DFT results

1. beta-strontium carbodiimide: DFT-PBE net magnetization 0.0 μB per atom
2. CaGe₃O₉Ti in No. 188: r2SCAN+rVV10 density 3.94 g/cm3, energy relative to competing phases 121 meV/atom, cohesive energy 5.57 eV/atom